With MACE-MPA-0 (machine-learned potential), we obtain for Na3Ag3Bi2 [R-3m] (remark: without LO-TO splitting) a top optical phonon of 173 cm-1.
Calculations on Sc4MoIr3 [I4/mmm] with HSE (remark: doubtful; without LO-TO splitting) yield a top optical phonon of 342 cm-1.
With SevenNet-0 (machine-learned potential), we obtain for ordered HfSb0.5As0.25P0.25 [P-3m1] (remark: without LO-TO splitting) a top optical phonon of 324 cm-1.
Calculations on RbScTe2 [R-3m] with PET-OMat-S (machine-learned potential) (remark: without LO-TO splitting) yield a top optical phonon of 224 cm-1.
Calculations on NbTiMoCo [P4mm] with PET-OMat-S (machine-learned potential) (remark: without LO-TO splitting) yield a top optical phonon of 287 cm-1.
Calculations on Pd5Au [Cmmm] with MACE-MPA-0 (machine-learned potential) (remark: without LO-TO splitting) yield a top optical phonon of 185 cm-1.
With MACE-MPA-0 (machine-learned potential), we obtain for CaPtGe2 [R-3m] (remark: without LO-TO splitting) a top optical phonon of 175 cm-1.
Calculations on La3Pb7 [Cmmm] with GGA-PBEsol (remark: without LO-TO splitting) yield a top optical phonon of 128 cm-1.
With PET-OMat-S (machine-learned potential), we obtain for V3Mn4Si [R-3m] (remark: without LO-TO splitting) a top optical phonon of 350 cm-1.
With SevenNet-0 (machine-learned potential), we obtain for BaZrHf2O7 [C2] (remark: without LO-TO splitting) a top optical phonon of 709 cm-1.
With GGA-PBEsol, we obtain for SrMnZnP [P4/nmm] (remark: without LO-TO splitting) a top optical phonon of 407 cm-1.
With r²SCAN, we obtain for PuIr3B2 [P6/mmm] (+2.4% (0001) biaxial strain, out-of-plane dimension fixed) (remark: doubtful; without LO-TO splitting) a top optical phonon of 628 cm-1.